According to DFT (PBEsol), the band of the antisymmetric Hf-Cl stretch of Cl bonded to Hf (one mode per cell) at the reacting site after the step Y-O-H* + HfCl4 → Y-O-HfCl3* + HCl (earlier: YCp3 binds at O-H and loses Cp as CpH, then H2O replaces the grafted group's Cp with OH, releasing CpH (twice)) on α-cristobalite SiO2(101) with 4.9 single silanols per nm² (1.6 nm² cell) (remark: another conformer than in r2SCAN+rVV10; one OH had gained or lost an atom beforehand, which the equation doesn't show; the product may have lower forms) has a d_avg of the bonds involved in the stretching mode of 2.361 Å.